Calculated properties

At the HSE12s level, Ti2NiAl3 in P63/mmc shows a computed E<sub>gap</sub> of 0.00 eV.

According to r2SCAN+SOC, Si<sub>Al</sub> in Rh<sub>3</sub>CuAl<sub>2</sub> in P4/mmm (1 out of 8) (remark: doubtful: it includes the strain energy of another functional's geometry) has a substitutional energy of 0.22 eV.